First-principles data

B3LYP-D4/C-PCM with 12 explicit outer waters gives aqueous [Ni(C2H2N3)(H2O)5]⁺ (octahedral, triplet, ligand bound by 1 ring N; ligand, in any protonation state: 1,2,4-triazole) a mean bond length from Ni to the ligand's ring N of 2.030 Å, a mean bond length from Ni to water of 2.124 Å, a number of hydrogen bonds donated to the outer waters of 9 and a number of hydrogen bonds accepted from the outer waters of 6.